DFT results

Cu2InGaO4 [#164], uniaxial strain ε = +1% along [0001]
functional: DFT-PBEsol
remark: without LO-TO splitting
maximum zone-center phonon frequency (no LO-TO splitting): 708 cm-1